First-principles data

An O atom (bonded to 3 Ga at 1.89 to 2.09 Å and 1 In at 2.41 Å; 2.3 Å from the defect's centre; 6.5 Å into the amorphous InGa3Zn2O8 from the interface) at an O vacancy (charge 0; 6.5 Å into the amorphous InGa3Zn2O8 from the interface) in a stack of bilayer of a-Al₂O₃ on top of a-InGa₃Zn₂O₈ was studied in PBEsol ΔSCF on HSE06 geometries (remark: atoms' shifts narrowly missed their lab check; one small model of the interface), where its core-level O 1s binding-energy shift (relative to the same atom without the defect) equals -0.14 eV, its initial-state part of the O 1s shift (relative to the same atom without the defect) equals 0.27 eV and its final-state (screening) part of the O 1s shift (relative to the same atom without the defect) equals -0.41 eV.
Within rev-vdW-DF2, a single Ir dopant replacing a host atom 4.6 Å under the Pt(111) surface is found to have a height of Ir above the clean surface's top atoms of -4.57 Å, a displacement of Ir from the lattice site of 0.00 Å, a distance from Ir to the nearest Pt of 2.76 Å, a Bader charge of Ir of 0.17 e and a largest displacement of a host atom of 0.02 Å.
W in an interstitial position (Wᵢ) in monoclinic HfO₂ (charge-state-specific ground-state geometry) was studied in DD-r2SCAN (remark: the supercell may bias an open shell's anisotropy; not checked against measurements), where its slope of the formation energy with tensile biaxial strain in the (001) plane (charge +1, Fermi level at the valence band top) equals -88 meV/% and its slope of the formation energy with tensile strain under uniaxial stress along [100] (charge +1, Fermi level at the valence band top) equals -89 meV/%.
Within HSE06 on r2SCAN+rVV10 geometries, polar orthorhombic (Pca21) Hf0.5Zr0.5O2 with Mg on 3.12% of the cation sites and Ta on 6.25% of the cation sites (stress-free, one quasi-random Zr15Hf14Ta2MgO64 cell, lowest unconstrained path found for polarization reversal in 32 formula units) is found to have a theoretical band gap (at the transition state) of 5.37 eV.
An ordered monolayer of the phosphonic acid C6H7O3P (R-PO(OH)2 → RPO3* + H2, R = phenyl) on bare Ta(110) (5.21 molecules per nm², 2 per cell) was studied in rev-vdW-DF2 (remark: this kind of calculation missed its lab check), where its monolayer thickness (from the uncoated surface's top atom to the molecules', not counting H) equals 7.0 Å.
CdTe (F-43m) with As replacing 1.56% of the Te atoms (2.3×10²⁰ cm⁻³) (without spin-orbit coupling, r2SCAN+rVV10 cell size and shape kept as before doping, periodically spaced neutral dopants) was studied in TASK on r2SCAN geometries (remark: the same calculation in HSE06 missed its lab check), where its rise of the absorption edge equals 0.104 eV, its optical effective mass of the holes equals 0.657 m_e and its unscreened plasma energy equals 0.688 eV.
Within r2SCAN, the substitutional-interstitial Si-N pair (Si on the Ru site) in Ru in P6₃/mmc (96-site supercell, pair distance 1.71 Å, no shared host neighbors, N coordinated to 4 Ru) is found to have a change in the relaxation volume on pairing of -1.1 Å³, a largest displacement of a host atom of 0.13 Å, a Bader charge of Si of 1.28 e, a shortest Si-Ru distance of 2.32 Å, a displacement of Si off the lattice site of 0.48 Å and a Bader charge of N of -1.46 e.
Ir–(cyclic C(CH₂)CHCHCHCH) fragment on the Ir(100) surface was studied in RPBE//rev-vdW-DF2 (remark: the same calculation in rev-vdW-DF2 missed its lab check; an adsorbate's ring lies on the surface, and has nearly left its metal), where its formation energy (against Ir(s), CH4(g) and H2(g)) equals 6.50 eV.